Computed values

[hybrid DFT (HSE06)] rutile GeO₂, substitutional Co impurity at the Ge site, charge -2, spin 3/2, about D2h symmetry, nucleus: Ge with 6 O at 1.81 to 1.93 Å, 3.43 Å from the atom with the most spin, mean of 4 alike: ⁷³Ge quadrupolar coupling constant = 34.1 MHz, asymmetry of the EFG tensor = 0.55, local spin population from Voronoi analysis = 0.002 electrons, s-orbital spin population in the atom's PAW sphere = 0.001 electrons, spin-up minus spin-down p occupation in the atom's PAW sphere = 0.001 electrons